CsAsH in C2/m by r2SCAN → atomic volume 30 Å³ per atom
Cd2ZnS2Se in R3, I_Se center (next to 4 Cd), 1 in 4 by HSE06 → substitutional energy 1.8 eV
Mo2Se3Te in Pm, neutral Se_Te center, 24-atom cell, from the pure elements by r2SCAN+D3(BJ) → formation enthalpy -0.3 eV
Sr2SnS3 in C2/c by r2SCAN → computed band gap 2.2 eV
RuCo2PtAl4, (11-20) film, about 8 Å thick ({110} on the underlying cubic axes) by PBEsol → unit-cell parameter a 7.158 Å, lattice parameter b 7.168 Å, average distance from each atom to its closest neighbor 2.471 Å, thickness between the outermost atoms 6.452 Å
Li4ZnN2 in C2/m by DD-r2SCANH → median photon energy hν for optical transitions 6.638 eV
Ru3Co(10-10) slab in P63/mmc, 4.6 Å film by r2SCAN → N(E) within ~0.2 eV of EF 1.520 states/eV per atom
Cu2Pd5 in C2/m by MACE-MPA-0 (machine-learned potential) → atomic volume 15 Å³ per atom
HfAuZn4 in P6/mmm, (11-20) surface, 4.3 Å film by r2SCAN+D3(BJ)+SOC (remark: doubtful: it includes the strain energy of another functional's geometry) → surface energy σ 1.5 J/m²
Sc7In in Fm-3m by r2SCAN → N(E) within ~0.4 eV of EF 1.392 states/eV per atom
Cu2AgAuGa4O8 in C2/m by PBEsol (remark: doubtful) → mean electronic dielectric constant ε∞ 6.728, polarization-averaged long-wavelength refractive index 2.594
PtCu6 in R-3m, neutral Va_Cu center (site 1 of 3), 28-atom cell by PBEsol → N(E) within ~0.4 eV of EF 0.326 states/eV per atom
Mg2B in C2/m, S_B center, 1 in 18 by HSE06 → substitutional energy 0.9 eV
VPt3S3Se5 in Cm, atomically thin sheet, 1 layer by rVV10 → magnetization M 0.1 Bohr magnetons per atom
Hf3Ru2Ir in P4/mmm, neutral Va_Ru center, 24-atom cell, from the pure elements by PBEsol → formation enthalpy 2.0 eV
WOF3 in Cmcm by rVV10 → atomic volume 13 Å³ per atom
RhGaO4 in I41md, (110) surface, 11.2 Å film by LDA (remark: doubtful: it includes the strain energy of another functional's geometry) → surface energy σ 1.7 J/m²
Sc3AuAl2, (110) film, about 10 Å thick, with Zn for the outermost Al by PBEsol → average distance from each atom to its closest neighbor 2.806 Å, thickness between the outermost atoms 7.278 Å, nearest-neighbour separation between a substitutional atom and the host film 2.781 Å
GaAl2P3(10-10) slab in P31m, 5.8 Å film by optB88-vdW → conduction band minimum below the vacuum level 4.7 eV
Mg3Cd3Se4Te2 in P3m1, Sb_Te center (next to 4 Cd), 1 in 8 by r2SCAN (remark: doubtful: the moment doesn't fit the electron count, so bands are partly filled on this k-mesh) → computed largest eigenvalue gap in the neighborhood of the Fermi level 0.512 eV, computed energy gap between occupied and unoccupied states 0.000 eV
Cs2LiIrBr6(11-20) slab in P-3m1, 14.9 Å film by HSE06 → computed band gap 3.0 eV
CuAlSeTe in Cc, S_Te center, 1 in 10 by DD-RSH-CAM+SOC → computed largest eigenvalue gap in the neighborhood of the Fermi level 2.462 eV, computed energy gap between occupied and unoccupied states 2.462 eV
Zn3Se2Te(100) slab in I-4m2, 8.2 Å film by HSE06 → average distance from each atom to its closest neighbor 2.455 Å, distance between the top and bottom atomic planes of the slab 6.660 Å, minimum distance between any two atoms 2.405 Å
cooperite (platinum(II) sulfide), Nb_Pt center, 1 in 16 by RS-DDH (remark: doubtful: the moment doesn't fit the electron count, so bands are partly filled on this k-mesh) → computed largest eigenvalue gap in the neighborhood of the Fermi level 0.249 eV, computed energy gap between occupied and unoccupied states 0.000 eV, net spin magnetic moment per cell 1.997 Bohr magnetons, maximum atom-resolved spin moment 1.163 Bohr magnetons; vs measured: undoped PtS (P42/mmc): optical gap 0.8 eV (300 K, direct)